Simulation summary

1. fcc Ca, (110) face, t_film = 5.8 Å: PBE+D3(BJ) (remark: doubtful: it includes the strain energy of another functional's geometry) γ_surf 0.7 J m-2
2. ScTaMnCo (space group No. 99), (110) face, t_film = 4.3 Å: DFT-PBEsol (remark: doubtful) γ_surf 2.2 J m-2
3. WGeSi (space group No. 12), (001) face, t_film = 6.0 Å: PET-OMAD-S (machine-learned potential) γ_surf 1.6 J m-2
4. hexagonal Na3Sb, (0001) face, t_film = 14.2 Å: DFT (LDA) (remark: doubtful: it includes the strain energy of another functional's geometry) γ_surf 0.3 J m-2